First-principles data

## NaAuHPS4 [P1]
SevenNet-l3i5 (machine-learned potential) results
bulk modulus: 6 GPa